We ran transition-state theory on r2SCAN+rVV10 on a single aluminum adatom on the fluorine-terminated (111) surface of silicon (one fluorine atom per top-layer atom) (remark: this method missed its lab check on barriers; may depend on the cell and k-mesh; an idealized termination; only a scale, as the barrier is under 3 kT) and found that its rate per path of hopping in the easiest direction (25 °C) is 5.6e+11 s⁻¹, its rate per path of hopping in the easiest direction (100 °C) is 7.1e+11 s⁻¹, its rate per path of hopping in the easiest direction (250 °C) is 9.5e+11 s⁻¹ and its rate per path of hopping in the easiest direction (400 °C) is 1.1e+12 s⁻¹.
We ran r2SCAN ΔSCF on r2SCAN+rVV10 geometries on a Zr atom (in C6H18N3Zr; bonded to 3 N, and to F of the surface) of reacted Zr(NMe2)4 (split into C6H18FN3Zr (with F from the slab, with no bond to the surface) and C2H6N (on Si)) on β-Si3N4(0001) carrying 6.0 F nm⁻² and 6.0 NH nm⁻² (surface coverage 0.67 nm⁻²) (remark: not checked against measurements; other products may be lower; less sure for a transition metal in a compound) and found that its core-level Zr 3d5/2 binding-energy shift (relative to Zr bonded to 4 N in gaseous Zr(NMe2)4) is 0.81 eV, its initial-state part of the Zr 3d5/2 shift (relative to Zr bonded to 4 N in gaseous Zr(NMe2)4) is 1.31 eV and its final-state (screening) part of the Zr 3d5/2 shift (relative to Zr bonded to 4 N in gaseous Zr(NMe2)4) is -0.50 eV.
We ran optB88-vdW//rev-vdW-DF2 on an adlayer of Al(CH3) on Al/Ru-terminated RuAl(110) (1.01 nm² cell) (remark: not checked against measurements) and found that its mean formation energy per adsorbate (1.0 per nm², against Al(s), CH4(g) and H2(g)) is -1.03 eV, its mean formation energy per adsorbate (6.9 per nm², against Al(s), CH4(g) and H2(g)) is -1.34 eV, its mean formation energy per adsorbate (7.9 per nm², against Al(s), CH4(g) and H2(g)) is -1.36 eV, its mean formation energy per adsorbate (8.9 per nm², against Al(s), CH4(g) and H2(g)) is -1.11 eV and its mean formation energy per adsorbate (9.9 per nm², against Al(s), CH4(g) and H2(g)) is -0.92 eV.
When an O atom (bonded to 3 Ga at 1.82 to 1.97 Å) in amorphous oxide of In and Ga in the atomic ratio 1:5 (defect-free, melt-quenched sample 4) is calculated with LAK on r2SCAN geometries (remark: such values missed their lab check; a learned potential made the glass), the quadrupole coupling C_Q of ¹⁷O is 4.31 MHz.
We ran PBEsol on rescaled r2SCAN geometries on bromine trapped by the rhodium vacancy in cubic RhAl (Pm-3m, cubic) (Br with 8 Al and 6 Rh neighbors, including Rh vacancy formation, chemical potentials from gaseous Br2 for Br and the pure element for Rh) (remark: not checked against measurements) and found that its solution energy (without zero-point energy) is 5.32 eV and its solution energy (with zero-point energy from r2SCAN) is 5.33 eV.
When H on N's site at the threading mixed (a+c) dislocation in AlN (P63mc) (Burgers vector 1/3⟨11-23⟩, line along [0001], glide plane (1-100), lowest core structure found, one defect per 10.0 Å of line) is calculated with DFT (r2SCAN) (remark: not checked against measurements), the transition level above the bulk valence band (+2/0, at the core) is 2.48 eV, the transition level above the bulk valence band (0/-2, at the core) is 3.09 eV, the transition level above the bulk valence band (+2/0, in the bulk) is 2.60 eV, the transition level above the bulk valence band (0/-1, in the bulk) is 4.14 eV and the transition level above the bulk valence band (-1/-2, in the bulk) is 4.74 eV.
We ran HSE06 on r2SCAN geometries on a Zn atom (bonded to 4 O; 3.27 Å from the defect) at an O vacancy (charge 0; the missing O was bonded to 3 In; nearest metals In at 1.4 Å, In at 2.1 Å, In at 2.2 Å, Ga at 3.1 Å and Zn at 3.3 Å) in amorphous indium gallium zinc oxide with an atomic ratio of In:Ga:Zn = 2:3:1 (remark: such values missed their lab check; a learned potential made the glass) and found that its quadrupole coupling C_Q of ⁶⁷Zn is 26.4 MHz.
When the gas-phase dissociative electron attachment e⁻ + SiMe3(hfac) → SiMe2(hfac) + CH3⁻ (hfac: hexafluoroacetylacetonato) is calculated with r2SCAN-D4//ωB97X-D3(BJ) (remark: not checked against measurements), the thermochemical threshold energy at 0 K is 1.32 eV.